Simulation summary

The neutral As vacancy (VAs) (next to 1 Ga and 3 In) in In3GaP2As2 [Pm] (32-atom host supercell, chemical potentials taken from the elemental phases) was studied in PBEsol, where its energy of formation equals 1.79 eV.
Neutral He at an interstitial site (He_i) in Si2C3 [I-4m2] (in the carbon-rich limit, using a cell of 50 atoms) was studied in SevenNet-l3i5 (machine-learned potential), where its energy of formation equals 3.49 eV.
The neutral Ga vacancy (VGa) (site 2 of 4) in Ga4Al2P5Sb [P1] (24-atom host supercell, chemical potentials taken from the elemental phases) was studied in PET-OMat-S (machine-learned potential), where its energy of formation equals 3.68 eV.
Within LDA, a neutral Pb vacancy in PbGe [F-43m] (32-atom cell, Ge-rich) is found to have an energy of formation of 2.47 eV.
A neutral Ru vacancy in RuNiAl3 [I4mm] (25-atom cell, from the pure elements) was studied in MACE-MPA-0 (machine-learned potential), where its energy of formation equals 2.04 eV.
The neutral S vacancy (VS) (next to 2 Bi and 4 Sb) in a sheet of BiSbSTe2 (20-atom host supercell, chemical potentials taken from the elemental phases) was studied in optB86b-vdW (remark: doubtful: it includes the strain energy of another functional's geometry), where its energy of formation equals 2.00 eV.
Within PET-OMat-S (machine-learned potential), neutral Fe on the Ni site (FeNi) in Fe2CoNiB4 [Pm] (32-atom host supercell, chemical potentials taken from the elemental phases) is found to have an energy of formation of -0.22 eV.
The neutral I vacancy (VI) in BiSI (bismuth sulfide iodide) [Pnma] (24-atom host supercell, chemical potentials taken from the elemental phases) was studied in PET-OMat-S+D3(BJ) (machine-learned potential) (remark: doubtful: it relaxed to a cell whose proportions differ from the given one's by over 8%), where its energy of formation equals 2.18 eV.
Within PET-OMat-S+D3(BJ) (machine-learned potential), the neutral Te vacancy (VTe) (site 4 of 6) in a sheet of BiSb3Te6 (20-atom host supercell, chemical potentials taken from the elemental phases) is found to have an energy of formation of 1.98 eV.
A neutral N vacancy (next to 6 Hf) in Hf3Zr2N5 [R-3m] (30-atom cell, from the pure elements) was studied in r2SCAN (remark: doubtful: it includes the strain energy of another functional's geometry), where its energy of formation equals 3.77 eV.
Neutral As on the Ga site (AsGa) (site 5 of 5) in Ga5As4Sb [Cm] (30-atom host supercell, chemical potentials taken from the elemental phases) was studied in PBEsol, where its energy of formation equals 1.60 eV.
The neutral O vacancy (VO) (site 1 of 2) in LaYO3 (lanthanum yttrium oxide) [R32] (40-atom host supercell, chemical potentials taken from the elemental phases) was studied in r2SCAN, where its energy of formation equals 7.02 eV.